First-principles data

Within rev-vdW-DF2, Mn on S's site in free-standing monolayer 2H-WS2 (remark: not checked against measurements) is found to have a formation energy when neutral (from α-Mn and α-S) of 3.75 eV.
Within hybrid DFT (HSE06), a missing S atom in an unsupported single layer of 2H-MoS<sub>2</sub> under an in-plane biaxial tensile strain of 4% (remark: not checked against measurements) is found to have a formation enthalpy of the neutral defect relative to α-S of 3.43 eV, a defect formation energy in the neutral charge state, Mo-rich limit of 2.05 eV and a defect formation energy in the neutral charge state, S-rich limit of 3.43 eV.
Nb on W's site in free-standing monolayer WSe2 (2H) under 2% biaxial tension was studied in hybrid DFT (HSE06) (remark: a lower bound, as the guest's own compounds aren't counted; not checked against measurements), where its neutral defect formation energy (W-rich, Nb from bcc Nb) equals -1.04 eV and its neutral defect formation energy (Se-rich, Nb from bcc Nb) equals -2.95 eV.
Hf_Mo with an adjacent Se vacancy in freestanding single-layer 2H-MoSe<sub>2</sub> was studied in rev-vdW-DF2 (remark: not checked against measurements), where its formation energy when neutral (from hcp Hf, bcc Mo and solid Se) equals 2.15 eV.
Within r2SCAN+rVV10, substitutional Nb on the Mo site in freestanding 2H-MoTe<sub>2</sub> monolayer (remark: a lower bound, as the guest's own compounds aren't counted; not checked against measurements) is found to have a neutral defect formation energy (Mo-rich, Nb from bcc Nb) of -0.55 eV and a neutral defect formation energy (Te-rich, Nb from bcc Nb) of -1.21 eV.
Within hybrid DFT (HSE06), N adatom on a freestanding InSe monolayer (remark: the same atoms are lower as another defect; not checked against measurements) is found to have a ΔH<sub>f</sub>(q = 0) vs N<sub>2</sub> gas of 3.90 eV.